Compound; Space group; Case; Method; Result
Sn4O(PO4)2; I-4, tetragonal; -; DFT-r2SCAN; volume 16.9 Å³/atom
Li2CuSn2; I41/amd, tetragonal; -; phonons alone in r2SCAN, at 300 K; r2SCAN electron mean free path at 300 K 15.2 nm
BaBe2SiP; I4mm; wavelength: 800, thickness: 10; DFT-PBEsol; "b* component in CIE L*a*b* color space -7; CIE 1976 a,b chroma 7; planar-surface α_s 56 %; daylight transmittance at a film thickness of 10 nm 45 %; width of the photon-energy interval showing hyperbolic behaviour 0.23 eV; reflectivity difference ΔR between polarisations at λ = 800 nm 5 points"
RbYO2; R-3m, rhombohedral; -; r2SCAN+rVV10; volume 16.9 Å³/atom